First-principles data

1. monoclinic Zn2Si2Sb3As (space group #5): HSE06 hybrid DFT (remark: doubtful: it includes the strain energy of another functional's geometry) formation energy referenced to the I-42d phases of ZnSiAs2 and ZnSiSb2 15.45 meV per atom